Simulation summary

At the DFT (PBE) level, a Pb_Sn center in Heusler VCo2Sn (1 in 8) shows a substitution energy of 1.4 eV.
According to DFT (r2SCAN), an As_C center (site 2 of 2) in Si3CGe2 in Cm (1 in 6) has a substitution energy of -0.8 eV.
At the DFT (LDA) level, In substituting for Mo (site 2 of 3) in ZrMo3Te8 in Pm (1 in 6) (remark: doubtful: it includes the strain energy of another functional's geometry) shows a substitution energy of 1.3 eV.
At the PET-MAD-S 1.6 (machine-learned potential) level, an As_Ge center (site 1 of 4) in SnGe4Si7 in P1 (1 in 8) shows a substitution energy of -0.1 eV.